Calculations on a surface Hf atom (bonded to 6 O, and to O of the adsorbate; 1.6 Å below the adsorbate-free surface's top heavy atom; one of 2 alike) beside the adsorbed product of the step O-H* + Hf(OiPr)4 → O-Hf(OiPr)3* + iPrOH on hydroxylated m-HfO₂(1̄11) slab with 2.3 singly coordinated and 2.3 bridge-bonded OH groups per nm² of surface (surface coverage 0.76 nm⁻²) with r2SCAN+rVV10 (remark: the product may have lower forms) yield a shortest bond length Hf-O of 2.02 Å, a longest bond length Hf-O of 2.22 Å and a bond length Hf-O (to the adsorbate) of 2.18 Å.